Computed values

the (010) Mn₂BaO₄ surface [P2₁/m, No. 11] was studied in r²SCAN+rVV10, where its valence band maximum below the vacuum level equals 3.40 eV.

the (11-20) GaHgSbTe surface [R3m, No. 160] was studied in DFT-r2SCAN, where its valence band maximum below the vacuum level equals 4.90 eV.

Within DFT-r2SCAN, the (001) surface of HoAgTe2 [P-421m] (remark: 4f levels left out) is found to have a valence band maximum below the vacuum level of 5.31 eV.

Within r²SCAN+rVV10, the (010) surface of CdTiO3 [Pna21] is found to have a valence band maximum below the vacuum level of 6.77 eV.

Within r²SCAN+rVV10, the (0001) YTlTe₂ surface [R-3m, No. 166] is found to have a valence band maximum below the vacuum level of 3.87 eV.

The (001) surface of ZrSnSe3 [Pnma] was studied in r²SCAN+rVV10, where its valence band maximum below the vacuum level equals 5.40 eV.

Within r²SCAN+rVV10, the (0001) Ge₃As₂Te₆ surface [R-3m, No. 166] is found to have a valence band maximum below the vacuum level of 4.80 eV.

the (02-21) WLa₁₅Ba₈O₃₂ surface [R-3m, No. 166] was studied in DFT-r2SCAN, where its valence band maximum below the vacuum level equals 2.38 eV.

The (100) facet of thoreaulite (Ta₂SnO₆) was studied in DFT-r2SCAN, where its valence band maximum below the vacuum level equals 5.41 eV.

Within r²SCAN+rVV10, the (0001) Mn₂Ba₃O₈ surface [R-3m, No. 166] is found to have a valence band maximum below the vacuum level of 3.01 eV.

the (100) GaInZnSe₄ surface [I-4, No. 82] was studied in r²SCAN+rVV10, where its valence band maximum below the vacuum level equals 6.06 eV.

the (10-14) LuGaB₂O₆ surface [R-3, No. 148] was studied in DFT-r2SCAN, where its valence band maximum below the vacuum level equals 7.01 eV.